crystal  symmetry  system  theory  remark  result
tetragonal Ca5Au3  I4/mcm  cell and coordinates from the r²SCAN meta-GGA  r²SCAN  -  Sharvin conductance per unit area through the (001) plane 0.292 ×10¹⁵ S/m²; Sharvin conductance per unit area through the (100) plane 0.315 ×10¹⁵ S/m²; Sharvin conductance per unit area through the (110) plane 0.320 ×10¹⁵ S/m²; Sharvin conductance per unit area through the (101) plane 0.316 ×10¹⁵ S/m²; Sharvin conductance per unit area through the (111) plane 0.322 ×10¹⁵ S/m²
orthorhombic V2B3  Cmcm  -  LAK  not checked against measurements  Sharvin conductance per unit area through the (111) plane 0.767 ×10¹⁵ S/m²; average Sharvin conductance per unit area over all plane orientations 0.744 ×10¹⁵ S/m²
tetragonal Lu2CoGa8  P4/mmm  cell and coordinates from the r²SCAN meta-GGA  r²SCAN  -  Sharvin conductance per unit area through the (001) plane 0.340 ×10¹⁵ S/m²; Sharvin conductance per unit area through the (100) plane 0.601 ×10¹⁵ S/m²; Sharvin conductance per unit area through the (110) plane 0.631 ×10¹⁵ S/m²; Sharvin conductance per unit area through the (101) plane 0.581 ×10¹⁵ S/m²; Sharvin conductance per unit area through the (111) plane 0.615 ×10¹⁵ S/m²
Hf2PbC  P63/mmc  r2SCAN structure  HSE  -  Sharvin conductance per unit area through the (0001) plane 0.263 ×10¹⁵ S/m²; Sharvin conductance per unit area through the (10-10) plane 0.663 ×10¹⁵ S/m²; Sharvin conductance per unit area through the (11-20) plane 0.667 ×10¹⁵ S/m²; Sharvin conductance per unit area through the (10-11) plane 0.657 ×10¹⁵ S/m²
La3B2N4  Immm  r2SCAN structure, axes a < b < c  LAK  -  Sharvin conductance per unit area through the (111) plane 0.189 ×10¹⁵ S/m²
rhombohedral TlS  R-3m  cell and coordinates from the r²SCAN meta-GGA  r²SCAN + spin-orbit coupling  without dispersion, so weakly bound layers or chains may lie too far apart; its Fermi surface is small, so slight doping could change this greatly; it has a gap, or nearly one, in some functional, so may be no metal  Sharvin conductance per unit area through the (0001) plane 0.0406 ×10¹⁵ S/m²; Sharvin conductance per unit area through the (10-10) plane 0.0181 ×10¹⁵ S/m²; Sharvin conductance per unit area through the (11-20) plane 0.0178 ×10¹⁵ S/m²; Sharvin conductance per unit area through the (10-11) plane 0.0187 ×10¹⁵ S/m²
WPt2  Immm  r2SCAN structure, axes a < b < c  LAK  -  Sharvin conductance per unit area through the (001) plane 0.487 ×10¹⁵ S/m²; Sharvin conductance per unit area through the (100) plane 1.19 ×10¹⁵ S/m²; Sharvin conductance per unit area through the (010) plane 0.729 ×10¹⁵ S/m²; Sharvin conductance per unit area through the (110) plane 1.04 ×10¹⁵ S/m²; Sharvin conductance per unit area through the (101) plane 1.14 ×10¹⁵ S/m²; Sharvin conductance per unit area through the (011) plane 0.689 ×10¹⁵ S/m²
YNiC2  Amm2  r2SCAN structure, axes a < b < c  HSE  the lattice has imaginary phonons at 295 K in one or more functionals  Sharvin conductance per unit area through the (001) plane 0.131 ×10¹⁵ S/m²; Sharvin conductance per unit area through the (100) plane 0.574 ×10¹⁵ S/m²; Sharvin conductance per unit area through the (010) plane 0.276 ×10¹⁵ S/m²; Sharvin conductance per unit area through the (110) plane 0.455 ×10¹⁵ S/m²; Sharvin conductance per unit area through the (101) plane 0.496 ×10¹⁵ S/m²; Sharvin conductance per unit area through the (011) plane 0.233 ×10¹⁵ S/m²
L10 CuAu  -  -  LAK  not checked against measurements; the lattice has imaginary phonons at 295 K in one or more functionals  Sharvin conductance per unit area through the (001) plane 0.874 ×10¹⁵ S/m²; Sharvin conductance per unit area through the (100) plane 1.01 ×10¹⁵ S/m²; Sharvin conductance per unit area through the (110) plane 0.963 ×10¹⁵ S/m²; Sharvin conductance per unit area through the (101) plane 0.929 ×10¹⁵ S/m²; Sharvin conductance per unit area through the (111) plane 0.980 ×10¹⁵ S/m²; average Sharvin conductance per unit area over all plane orientations 0.955 ×10¹⁵ S/m²
Y3Pt2Ga9  Immm  r2SCAN structure, axes a < b < c  r²SCAN + spin-orbit coupling  -  Sharvin conductance per unit area through the (111) plane 0.407 ×10¹⁵ S/m²
SrPt3Al2  P6/mmm  -  RPBE  not checked against measurements; the lattice has imaginary phonons at 295 K in one or more functionals  Sharvin conductance per unit area through the (0001) plane 0.725 ×10¹⁵ S/m²; Sharvin conductance per unit area through the (10-10) plane 0.255 ×10¹⁵ S/m²; Sharvin conductance per unit area through the (11-20) plane 0.269 ×10¹⁵ S/m²; Sharvin conductance per unit area through the (10-11) plane 0.613 ×10¹⁵ S/m²; average Sharvin conductance per unit area over all plane orientations 0.464 ×10¹⁵ S/m²
RhSi  Pnma  -  GGA-PBEsol  not checked against measurements  Sharvin conductance per unit area through the (111) plane 0.300 ×10¹⁵ S/m²; average Sharvin conductance per unit area over all plane orientations 0.246 ×10¹⁵ S/m²
orthorhombic Lu2NiSn6  Cmmm  r²SCAN geometry, a < c < b setting  HSE  -  Sharvin conductance per unit area through the (111) plane 0.451 ×10¹⁵ S/m²
orthorhombic Lu6Ni2Sn  Immm  crystal structure from r²SCAN, cell edges a, b, c in order of increasing length  r²SCAN  -  Sharvin conductance per unit area through the (111) plane 0.175 ×10¹⁵ S/m²
YNi2Al3  P6/mmm  r2SCAN structure  r²SCAN + spin-orbit coupling  -  Sharvin conductance per unit area through the (0001) plane 0.461 ×10¹⁵ S/m²; Sharvin conductance per unit area through the (10-10) plane 0.388 ×10¹⁵ S/m²; Sharvin conductance per unit area through the (11-20) plane 0.386 ×10¹⁵ S/m²; Sharvin conductance per unit area through the (10-11) plane 0.471 ×10¹⁵ S/m²
rhombohedral TlMo6Se8  R-3  cell and coordinates from the r²SCAN meta-GGA  r²SCAN  -  Sharvin conductance per unit area through the (0001) plane 0.169 ×10¹⁵ S/m²; Sharvin conductance per unit area through the (10-10) plane 0.150 ×10¹⁵ S/m²; Sharvin conductance per unit area through the (11-20) plane 0.149 ×10¹⁵ S/m²; Sharvin conductance per unit area through the (10-11) plane 0.152 ×10¹⁵ S/m²
AlB2-type TaB2  P6/mmm  r2SCAN structure  HSE  -  Sharvin conductance per unit area through the (0001) plane 1.32 ×10¹⁵ S/m²; Sharvin conductance per unit area through the (10-10) plane 1.29 ×10¹⁵ S/m²; Sharvin conductance per unit area through the (11-20) plane 1.31 ×10¹⁵ S/m²; Sharvin conductance per unit area through the (10-11) plane 1.30 ×10¹⁵ S/m²
ZrCo6Ge6  P6/mmm  r2SCAN structure  LAK  -  Sharvin conductance per unit area through the (0001) plane 0.770 ×10¹⁵ S/m²; Sharvin conductance per unit area through the (10-10) plane 0.319 ×10¹⁵ S/m²; Sharvin conductance per unit area through the (11-20) plane 0.325 ×10¹⁵ S/m²; Sharvin conductance per unit area through the (10-11) plane 0.475 ×10¹⁵ S/m²
CrB-type NiB  -  -  r²SCAN + spin-orbit coupling  not checked against measurements  Sharvin conductance per unit area through the (001) plane 0.826 ×10¹⁵ S/m²; Sharvin conductance per unit area through the (100) plane 0.578 ×10¹⁵ S/m²; Sharvin conductance per unit area through the (010) plane 0.701 ×10¹⁵ S/m²; Sharvin conductance per unit area through the (110) plane 0.598 ×10¹⁵ S/m²; Sharvin conductance per unit area through the (101) plane 0.667 ×10¹⁵ S/m²; Sharvin conductance per unit area through the (011) plane 0.780 ×10¹⁵ S/m²
orthorhombic CaPdIn2  Cmcm  r²SCAN geometry, a < c < b setting  r²SCAN  -  Sharvin conductance per unit area through the (111) plane 0.482 ×10¹⁵ S/m²
tetragonal LiIrSn4  I4/mcm  cell and coordinates from the r²SCAN meta-GGA  GGA-PBEsol  -  Sharvin conductance per unit area through the (001) plane 0.287 ×10¹⁵ S/m²; Sharvin conductance per unit area through the (100) plane 0.133 ×10¹⁵ S/m²; Sharvin conductance per unit area through the (110) plane 0.139 ×10¹⁵ S/m²; Sharvin conductance per unit area through the (101) plane 0.199 ×10¹⁵ S/m²; Sharvin conductance per unit area through the (111) plane 0.181 ×10¹⁵ S/m²
trigonal HgPt2Se3  P-3m1  cell and coordinates from the r²SCAN meta-GGA  r²SCAN + spin-orbit coupling  -  Sharvin conductance per unit area through the (0001) plane 0.0725 ×10¹⁵ S/m²; Sharvin conductance per unit area through the (10-10) plane 0.0961 ×10¹⁵ S/m²; Sharvin conductance per unit area through the (11-20) plane 0.0966 ×10¹⁵ S/m²; Sharvin conductance per unit area through the (10-11) plane 0.0825 ×10¹⁵ S/m²
YRu3B2  P6/mmm  r2SCAN structure  r²SCAN  -  Sharvin conductance per unit area through the (0001) plane 0.771 ×10¹⁵ S/m²; Sharvin conductance per unit area through the (10-10) plane 0.591 ×10¹⁵ S/m²; Sharvin conductance per unit area through the (11-20) plane 0.591 ×10¹⁵ S/m²; Sharvin conductance per unit area through the (10-11) plane 0.741 ×10¹⁵ S/m²
hexagonal NiPdSi  P-62m  cell and coordinates from the r²SCAN meta-GGA  HSE  -  Sharvin conductance per unit area through the (0001) plane 0.468 ×10¹⁵ S/m²; Sharvin conductance per unit area through the (10-10) plane 0.351 ×10¹⁵ S/m²; Sharvin conductance per unit area through the (11-20) plane 0.360 ×10¹⁵ S/m²; Sharvin conductance per unit area through the (10-11) plane 0.430 ×10¹⁵ S/m²